r2SCAN predicts that NbRh3 (space group Pm-3m) (-1% biaxial strain in the (111) plane) has a density of electronic states g(E) within roughly 0.2 eV on either side of the Fermi level of 0.515 states/eV per atom, an average Fermi velocity of 5.594 10⁵ m/s and a mean in-plane stress σ$_{∥}$ (positive = tensile) of -6.337 GPa.
r2SCAN predicts that AuPrSi (space group P6$_{3}$mc) has a density of electronic states g(E) within roughly 0.2 eV on either side of the Fermi level of 0.890 states/eV per atom, a spin polarization near E$_{F}$ of 80.16 % and a maximum local spin moment of 2.133 μ_B.
optPBE-vdW gives Hf2N (space group P-3m1) a density of electronic states g(E) within roughly 0.2 eV on either side of the Fermi level of 0.789 states/eV per atom and an average Fermi velocity of 3.079 10⁵ m/s.
r2SCAN+SOC predicts that InAuPtSr (space group R3m) has a density of electronic states g(E) within roughly 0.2 eV on either side of the Fermi level of 0.419 states/eV per atom and an average Fermi velocity of 7.278 10⁵ m/s.
HSE06 gives AlPdPtMg (space group F$\bar{4}$3m) a density of electronic states g(E) within roughly 0.2 eV on either side of the Fermi level of 0.308 states/eV per atom, an average Fermi velocity of 10.72 10⁵ m/s, a Hill shear modulus of 33.47 GPa, an isotropic Young's modulus in the Voigt–Reuss–Hill (VRH) scheme of 93.36 GPa, an elastic tensor component C$_{11}$ of 159.2 GPa and an elastic tensor component C$_{12}$ of 142.2 GPa.
HSE06 predicts that AlNiCu (space group Imma) has a density of electronic states g(E) within roughly 0.2 eV on either side of the Fermi level of 0.388 states/eV per atom.
PBEsol gives PbSi$_{3}$Ge$_{4}$ (space group R3m) ((0001) biaxial strain, ε = -1.5%) a density of electronic states g(E) within roughly 0.2 eV on either side of the Fermi level of 0.182 states/eV per atom, a strain-induced change in total energy of 4.831 meV per atom and a mean in-plane stress σ$_{∥}$ (positive = tensile) of -2.097 GPa.
HISS gives Sc$_{2}$B (space group P$\bar{3}$m1) (lattice fixed to that of Sc$_{2}$C) a density of electronic states g(E) within roughly 0.2 eV on either side of the Fermi level of 0.810 states/eV per atom and an average Fermi velocity of 3.486 10⁵ m/s.